Computed values

Formula, Case, Method, Remark, Result
cleavage of the In–O bond by H₂O₂ (O–O bond retained) in water for the InF₂(H₂O)-OIn(OH)₂(H₂O) cluster model of In₂O₃, "plus 3 explicit H2O, etchant conc. 1 M, route beginning with attachment of the incoming group to the metal", ωB97M-V/SMD//B3LYP-D4, "this method missed its lab check; a structure keeps a stray imaginary mode; includes the metal's uptake of water; the metal may hold too few waters; forms with a further bridge, which can be much lower, were left out", electronic energy of TS3 (In-O bond cleavage) relative to the separated reactants -88.2 kJ/mol
aqueous oxidation of the Si-Si bond of SiH2(NH2)-SiH3 (a cluster model of silicon-rich nitride) by H2O2, "3 extra explicit H2O, [etchant] = 1 M, multistep oxidation pathway", ωB97M-V/SMD//B3LYP-D4, "this method missed its lab check; probably too high, as this functional overestimates saddles with a long O-O bond", "electronic energy of the third transition state relative to the separated reactants (2 Si-O bonds form, Si-Si breaks and O-O breaks) -7.3 kJ/mol"